Simulation summary

Within r2SCAN+SOC, ordered Sr₁.₂₅Ca₀.₇₅Si (space group Pm) (remark: The undoped crystal's own electrons and holes change the coefficient by 10 μV/K or more up to 10¹⁸ per cm³ at 600 K and up to 10¹⁹ at 900 K, and the second set's often at heavier doping and lower temperature too. Those values, of which some even have their sign reversed, hang on the gap, and on giving electrons and holes the same relaxation time. r2SCAN usually makes a gap too narrow. HSE06 gives these bands a gap of 0.84 eV) is found to have a undoped Seebeck coefficient (second, 600 K) of -5 μV/K.
AuAsTeO₆ (space group P3̄1c) was studied in r2SCAN+SOC (remark: The undoped crystal's own electrons and holes change the coefficient by 10 μV/K or more up to 10²¹ per cm³ at 300 K, up to 10²¹ at 600 K and up to 10²¹ at 900 K, and the second set's often at heavier doping and lower temperature too. Those values, of which some even have their sign reversed, hang on the overlap, and on giving electrons and holes the same relaxation time. r2SCAN can close a real gap), where its undoped Seebeck coefficient (600 K) equals 10 μV/K and its undoped Seebeck coefficient (900 K) equals -3 μV/K.
Within HSE06+SOC, rhombohedral antimony selenide (space group R3̄m) is found to have a undoped Seebeck coefficient (900 K) of 1 μV/K.
Within HSE06+SOC, HfGeTe (space group P4/nmm) is found to have a undoped Seebeck coefficient (300 K) of 2 μV/K, a undoped Seebeck coefficient (600 K) of 2 μV/K and a undoped Seebeck coefficient (900 K) of 4 μV/K.
Within r2SCAN+SOC, Rb2AgVS4 (space group Fddd) is found to have a undoped Seebeck coefficient (b, 900 K) of 256 μV/K.
Within r2SCAN+SOC, bismuth monotelluride (BiTe) (space group P3̄m1) (remark: The undoped crystal's own electrons and holes change the coefficient by 10 μV/K or more up to 10²⁰ per cm³ at 300 K, up to 10²⁰ at 600 K and up to 10²⁰ at 900 K, and the second set's often at heavier doping and lower temperature too. Those values, of which some even have their sign reversed, hang on the overlap, and on giving electrons and holes the same relaxation time. r2SCAN can close a real gap. HSE06 gives these bands no gap) is found to have a undoped Seebeck coefficient (a, 600 K) of 13 μV/K, a undoped Seebeck coefficient (a, 900 K) of -28 μV/K, a undoped Seebeck coefficient (c, 300 K) of 3 μV/K, a undoped Seebeck coefficient (c, 600 K) of -78 μV/K and a undoped Seebeck coefficient (c, 900 K) of -148 μV/K.
Within r2SCAN+SOC, ScAlCO (space group R3̄m) (remark: The undoped crystal's own electrons and holes change the coefficient by 10 μV/K or more up to 10¹⁸ per cm³ at 600 K and up to 10¹⁹ at 900 K, and the second set's often at heavier doping and lower temperature too. Those values hang on the gap, and on giving electrons and holes the same relaxation time. r2SCAN usually makes a gap too narrow. HSE06 gives these bands a gap of 1.18 eV) is found to have a undoped Seebeck coefficient (a, 300 K) of -13 μV/K, a undoped Seebeck coefficient (a, 600 K) of -4 μV/K and a undoped Seebeck coefficient (a, 900 K) of 1 μV/K.
InTeS (space group P2₁/c) was studied in HSE06+SOC, where its undoped Seebeck coefficient (600 K) equals -37 μV/K and its undoped Seebeck coefficient (900 K) equals -19 μV/K.
α-zirconium nitride iodide was studied in HSE06+SOC, where its undoped Seebeck coefficient (a, 900 K) equals 210 μV/K, its undoped Seebeck coefficient (b, 900 K) equals -828 μV/K and its undoped Seebeck coefficient (c, 900 K) equals 1334 μV/K.
Ba₃Ta₂S₈ (space group P2/m) was studied in HSE06+SOC, where its undoped Seebeck coefficient (600 K) equals -382 μV/K.
Within HSE06+SOC, ZnTe (space group P6422) is found to have a undoped Seebeck coefficient (600 K) of -342 μV/K.
Y3In3ZrSe8 (space group R-3m) was studied in r2SCAN+SOC (remark: The undoped crystal's own electrons and holes change the coefficient by 10 μV/K or more up to 10¹⁸ per cm³ at 300 K, up to 10¹⁹ at 600 K and up to 10¹⁹ at 900 K, and the second set's often at heavier doping and lower temperature too. Those values hang on the gap, and on giving electrons and holes the same relaxation time. r2SCAN usually makes a gap too narrow. HSE06 gives these bands a gap of 0.48 eV), where its undoped Seebeck coefficient (a, 300 K) equals -43 μV/K.
K4ZnAs2 (space group R-3m) was studied in r2SCAN+SOC (remark: The undoped crystal's own electrons and holes change the coefficient by 10 μV/K or more up to 10¹⁸ per cm³ at 900 K, and the second set's often at heavier doping and lower temperature too. Those values hang on the gap, and on giving electrons and holes the same relaxation time. r2SCAN usually makes a gap too narrow. HSE06 gives these bands a gap of 1.41 eV), where its undoped Seebeck coefficient (a, 600 K) equals -816 μV/K and its undoped Seebeck coefficient (c, 600 K) equals -941 μV/K.
hexagonal GST (space group P3̄m1) was studied in HSE06+SOC, where its undoped Seebeck coefficient (a, 600 K) equals 94 μV/K, its undoped Seebeck coefficient (a, 900 K) equals 51 μV/K, its undoped Seebeck coefficient (c, 300 K) equals 87 μV/K and its undoped Seebeck coefficient (c, 900 K) equals 215 μV/K.
Within r2SCAN+SOC, hafnium pentatelluride (HfTe₅) (space group Cmcm) (remark: The undoped crystal's own electrons and holes change the coefficient by 10 μV/K or more up to 10¹⁹ per cm³ at 300 K, up to 10²⁰ at 600 K and up to 10²⁰ at 900 K, and the second set's often at heavier doping and lower temperature too. Those values, of which some even have their sign reversed, hang on the overlap, and on giving electrons and holes the same relaxation time. r2SCAN can close a real gap. HSE06 gives these bands a gap of 0.06 eV) is found to have a undoped Seebeck coefficient (a, 300 K) of -39 μV/K, a undoped Seebeck coefficient (a, 600 K) of -18 μV/K and a undoped Seebeck coefficient (a, 900 K) of 1 μV/K.
Within HSE06+SOC, HgInPSe (space group R3m) is found to have a undoped Seebeck coefficient (a, 300 K) of -632 μV/K, a undoped Seebeck coefficient (a, 600 K) of -337 μV/K, a undoped Seebeck coefficient (a, 900 K) of -219 μV/K, a undoped Seebeck coefficient (c, 300 K) of -880 μV/K, a undoped Seebeck coefficient (c, 600 K) of -440 μV/K and a undoped Seebeck coefficient (c, 900 K) of -290 μV/K.
BaBi2O5 (space group Cmcm) was studied in r2SCAN+SOC (remark: The undoped crystal's own electrons and holes change the coefficient by 10 μV/K or more up to 10²⁰ per cm³ at 300 K, up to 10²¹ at 600 K and up to 10²¹ at 900 K, and the second set's often at heavier doping and lower temperature too. Those values, of which some even have their sign reversed, hang on the overlap, and on giving electrons and holes the same relaxation time. r2SCAN can close a real gap. HSE06 gives these bands no gap), where its undoped Seebeck coefficient (c, 900 K) equals -19 μV/K.
Ca5Te4Se (space group Immm) was studied in HSE06+SOC, where its undoped Seebeck coefficient (900 K) equals -302 μV/K.
Within r2SCAN+SOC, Bi₂Te₂S (space group P2₁/m) (remark: The undoped crystal's own electrons and holes change the coefficient by 10 μV/K or more up to 10¹⁹ per cm³ at 300 K, up to 10²⁰ at 600 K and up to 10²¹ at 900 K, and the second set's often at heavier doping and lower temperature too. Those values, of which some even have their sign reversed, hang on the gap, and on giving electrons and holes the same relaxation time. r2SCAN usually makes a gap too narrow. HSE06 gives these bands a gap of 0.18 eV) is found to have a undoped Seebeck coefficient (second, 300 K) of -26 μV/K.
Within HSE06+SOC, tantalum triselenide (TaSe₃) (space group P2₁/m) is found to have a undoped Seebeck coefficient (900 K) of 5 μV/K.
Within HSE06+SOC, SrAg₄Sb₂ (space group R3̄m) is found to have a undoped Seebeck coefficient (a, 300 K) of -2 μV/K.
Within HSE06+SOC, Ag₃VSe₂S₂ (space group Cmm2) (remark: The electrons are so heavy that they may hop rather than move in bands, which the calculation assumes) is found to have a undoped Seebeck coefficient (a, 900 K) of 790 μV/K, a undoped Seebeck coefficient (b, 900 K) of 812 μV/K and a undoped Seebeck coefficient (c, 900 K) of 797 μV/K.
chalcopyrite BeSnAs₂ was studied in HSE06+SOC, where its undoped Seebeck coefficient (600 K) equals -63 μV/K.
Within r2SCAN+SOC, Ag₂SiS₃ (space group P2₁/c) is found to have a undoped Seebeck coefficient (900 K) of -900 μV/K.
Within HSE06+SOC, Cu₂CdSiSe₂S₂ (space group Fmm2) is found to have a undoped Seebeck coefficient (900 K) of -690 μV/K.
BaSrAuN (space group Cmcm) was studied in r2SCAN+SOC (remark: The undoped crystal's own electrons and holes change the coefficient by 10 μV/K or more up to 10¹⁹ per cm³ at 300 K, up to 10²⁰ at 600 K and up to 10²¹ at 900 K, and the second set's often at heavier doping and lower temperature too. Those values, of which some even have their sign reversed, hang on the gap, and on giving electrons and holes the same relaxation time. r2SCAN usually makes a gap too narrow), where its undoped Seebeck coefficient (300 K) equals -19 μV/K.
weberite-type Ag₂Te₂O₇ was studied in HSE06+SOC (remark: The holes are so heavy that they may hop rather than move in bands, which the calculation assumes), where its undoped Seebeck coefficient (a, 600 K) equals -521 μV/K, its undoped Seebeck coefficient (a, 900 K) equals -360 μV/K, its undoped Seebeck coefficient (b, 600 K) equals -475 μV/K, its undoped Seebeck coefficient (b, 900 K) equals -338 μV/K, its undoped Seebeck coefficient (c, 600 K) equals -487 μV/K and its undoped Seebeck coefficient (c, 900 K) equals -352 μV/K.
Within HSE06+SOC, zinc germanium arsenide (ZnGeAs₂) (space group P4̄m2) is found to have a undoped Seebeck coefficient (300 K) of -111 μV/K, a undoped Seebeck coefficient (600 K) of -91 μV/K and a undoped Seebeck coefficient (900 K) of -74 μV/K.
Ba₄BiPO (space group I4mm) was studied in HSE06+SOC, where its undoped Seebeck coefficient (a, 300 K) equals -10 μV/K and its undoped Seebeck coefficient (c, 300 K) equals -392 μV/K.
Within r2SCAN+SOC, Ag₃InAl₂Se₆ (space group I4̄) (remark: The undoped crystal's own electrons and holes change the coefficient by 10 μV/K or more up to 10¹⁸ per cm³ at 900 K, and the second set's often at heavier doping and lower temperature too. Those values hang on the gap, and on giving electrons and holes the same relaxation time. r2SCAN usually makes a gap too narrow. HSE06 gives these bands a gap of 1.75 eV) is found to have a undoped Seebeck coefficient (a, 600 K) of -855 μV/K and a undoped Seebeck coefficient (c, 600 K) of -879 μV/K.
La₂GaN₃ (space group C2/c) was studied in r2SCAN+SOC, where its undoped Seebeck coefficient (best conducting, 900 K) equals -200 μV/K, its undoped Seebeck coefficient (second, 900 K) equals -896 μV/K and its undoped Seebeck coefficient (third, 900 K) equals 241 μV/K.
PdSi₃P₂ (space group P1) was studied in r2SCAN+SOC (remark: The undoped crystal's own electrons and holes change the coefficient by 10 μV/K or more up to 10¹⁸ per cm³ at 300 K, up to 10¹⁹ at 600 K and up to 10²⁰ at 900 K, and the second set's often at heavier doping and lower temperature too. Those values, of which some even have their sign reversed, hang on the gap, and on giving electrons and holes the same relaxation time. r2SCAN usually makes a gap too narrow. HSE06 gives these bands a gap of 0.35 eV), where its undoped Seebeck coefficient (300 K) equals -29 μV/K.